Simulation summary

r2SCAN+rVV10 predicts that the band of the bend of OH bonded to Si (the higher in wavenumber of 2 such; one mode per cell) at the reacting site before the step O-SiHCl2* + H2O → O-SiHCl(OH)* + HCl (earlier: SiHCl3 binds at O-H and loses Cl as HCl) on amorphous SiO2 with a surface OH density of 4.1 nm⁻² (1.5 nm² cell) (remark: not checked against measurements; one small patch, and a learned potential made the glass) has an infrared intensity (per cell, field normal to the surface) of 0.2 km/mol.

r2SCAN+rVV10 predicts that the band of the C-Si stretch of SiH2 bonded to C and Cl (mixed with the skeletal bend at C bonded to four Si; one mode per cell) at the reacting site after the step SiH2Cl2(g) → SiH2Cl* + Cl* (at the two atoms of one dimer (bare Si and bare C)) on Si(001)-(2×1):H surface (termination intact outside the sites involved) (2.4 nm² cell) (remark: not checked against measurements; this method's intensities are noisy on Si and Ge, and weak ones by twofold or more; the product may have lower forms) has an infrared intensity (per cell, field normal to the surface) of 49 km/mol.

rev-vdW-DF2 gives the band of the rock of CH3 bonded to C (the higher in wavenumber of 2 such; 2 modes per cell) at the reacting site after the step N-H* + Hf(MeCp)2Me(OMe) → N-Hf(MeCp)2(OMe)* + CH4 on β-Si3N4(0001) with surface densities of 6.0 nm⁻² for NH2 and 6.0 nm⁻² for NH (1.5 nm² cell) (remark: not checked against measurements; the product may have lower forms) an infrared intensity (per cell, field normal to the surface) of 3.1 km/mol.